DFT results

With PET-MAD-S 1.6 (machine-learned potential), we obtain for ZrAsS (space group Immm) a volume of 19.5 Å³ per atom.